{"compound": "Sn2Se3", "space_group": "Cc", "system": "neutral H at an interstitial site (H(i)), 30-atom host supercell", "method": "HSE06", "computed largest Eg near the Fermi energy [eV]": 1.048, "computed energy gap between occupied and unoccupied states [eV]": 0.000}
{"compound": "PbO", "space_group": "P6_3mc", "system": "Bi substituting for Pb (Bi(Pb)) (site 2 of 2), 1 of 16 replaced", "method": "r2SCAN+rVV10", "ΔE_sub [eV]": 1.2}
{"compound": "MoWNb2Se8", "space_group": "P-6m2", "system": "Bi substituting for Nb (Bi(Nb)), 1 of 6 replaced", "method": "r2SCAN+D3(BJ)", "density of states within about 0.4 eV of the Fermi energy [states/eV per atom]": 0.320}
{"compound": "Si5Ge3Sn2", "space_group": "Imm2", "system": "neutral Si-on-Ge antisite (site 3 of 3), 30-atom cell, from the pure elements", "method": "rMS-RPBEl", "remark": "doubtful: it includes the strain energy of another functional's geometry", "formation enthalpy [eV]": 0.0}
{"compound": "Al3Ga3In2Sb8", "space_group": "P1", "system": "neutral In-on-Al antisite (In(Al)) (site 2 of 3), 32-atom supercell, elemental reference states", "method": "PET-MAD-S 1.6+D3(BJ) (machine-learned potential)", "formation enthalpy [eV]": 0.1}
{"compound": "MnLiKCl6", "space_group": "P312", "method": "r2SCAN+rVV10", "remark": "doubtful: it includes the strain energy of another functional's geometry", "formation energy per atom [eV per atom]": -1.7}
{"compound": "TiHfPt2Se8", "space_group": "P2/m", "method": "r2SCAN+D3(BJ)", "crystal density [g/cc]": 7.558, "average nearest-neighbor distance [angstrom]": 2.548, "unit cell dimension a [angstrom]": 6.158, "b [angstrom]": 3.675, "cell length c [angstrom]": 12.13, "β angle of the conventional unit cell [°]": 92.50}
{"compound": "Cd2Mg2STe3", "space_group": "Cm", "method": "HSE06", "computed energy band gap [eV]": 2.0}
{"compound": "W5Ge4Si6", "space_group": "I4mm", "method": "PET-OMat-S (machine-learned potential)", "G_VRH [GPa]": 142.8, "E_Hill [GPa]": 344.0, "C11 [GPa]": 332.6, "C12 [GPa]": 136.2, "C13 [GPa]": 96.05, "C33 [GPa]": 427.4}
{"compound": "Cu3Pd3Cr", "space_group": "P6_3/m", "method": "PBEsol", "remark": "not the ground state", "transverse sound velocity vt of the polycrystalline aggregate [km s⁻¹]": 2.329, "elastic Debye temperature θD [K]": 330.6}
{"compound": "ZrO2", "space_group": "Pca21", "system": "(110) surface, 3.6 Å film", "method": "HSE06", "EA [eV]": 1.8, "lab value": "ZrO2 (phase not stated): electron affinity 2.5 eV"}
{"compound": "AlCo2Si", "system": "(110) slab, ca. 8 Å thick, in the ordered crystal's own setting, outermost Al sites occupied by In", "method": "GAM", "density of states within about 0.2 eV of the Fermi energy [states/eV per atom]": 0.685, "largest local spin magnetic moment μ_spin [μB]": 0.651}
{"compound": "Ta2W2MoSi10", "space_group": "Fmm2", "system": "neutral W vacancy (site 1 of 2), 45-atom cell", "method": "BEEF-vdW", "density of states within about 0.4 eV of the Fermi energy [states/eV per atom]": 0.269}
{"compound": "Bi2Te2Se", "space_group": "P2_1/m", "system": "(100) facet, 12.3 Å slab", "method": "LDA", "EA [eV]": 4.9}
{"compound": "Li2K2SSe", "space_group": "P4mm", "system": "neutral vacancy on the K sublattice (V(K)) (14-fold site), 24-atom host supercell", "method": "r2SCAN", "average outward displacement of the defect's nearest neighbors [angstrom]": -0.053, "maximum host-atom displacement Δr_max [angstrom]": 0.168}
{"compound": "YTaIr2Sb2", "space_group": "Pmn21", "system": "(110) surface, 12.0 Å film", "method": "LDA", "valence band maximum below the vacuum level [eV]": 3.7}
{"compound": "Cd2STe", "space_group": "Pmn21", "system": "neutral Cu interstitial, 32-atom cell", "method": "r2SCAN", "maximum host-atom displacement Δr_max [angstrom]": 0.132}
{"compound": "Au2Ir2RhRu3Mg8", "space_group": "Pm", "method": "r2SCAN", "energy of mixing ΔE_mix (reference states: Mg4Rh2IrAu and Mg4Ru2IrAu, both in space group R-3m) [meV atom⁻¹]": -0.608}
{"compound": "HfCaN2", "space_group": "R-3m", "method": "r2SCAN", "computed energy band gap [eV]": 0.9}
{"compound": "Al2Mo3NbC2", "space_group": "P3m1", "method": "r2SCAN-L", "density of states within about 0.4 eV of the Fermi energy [states/eV per atom]": 0.523}
{"compound": "FeRu3Sc4", "space_group": "I4/mmm", "method": "HSE06", "remark": "doubtful: it includes the strain energy of another functional's geometry", "formation energy per atom [eV per atom]": -0.6}
{"compound": "AlB2N3", "space_group": "Pm", "system": "Sb substituting for N (Sb(N)) (site 4 of 6), 1 of 36 replaced", "method": "M08-HX", "computed largest Eg near the Fermi energy [eV]": 4.922, "computed energy gap between occupied and unoccupied states [eV]": 4.922}
{"compound": "Zn5CdSnO8", "space_group": "Immm", "method": "PBEsol", "volume per atom [Å³/atom]": 11}
{"compound": "NbMo5W", "space_group": "Pm", "method": "PET-MAD-S 1.6 (machine-learned potential)", "transverse sound velocity vt of the polycrystalline aggregate [km s⁻¹]": 2.811, "elastic Debye temperature θD [K]": 369.7}